First-principles data

r2SCAN+rVV10 gives PdPtSi2S6 [Cm] a mean distance from Pd to its 4 nearest neighbours of 2.336 Å and a mean distance from Pt to its 4 nearest neighbours of 2.321 Å. DFT (r2SCAN) predicts that Co3PdZr2Si4 [C222] has a mean distance from Pd to its 4 nearest neighbours of 2.349 Å. DFT (r2SCAN) predicts that BaCuPd2O4 [Ama2] has a mean distance from Pd to its 4 nearest neighbours of 2.106 Å.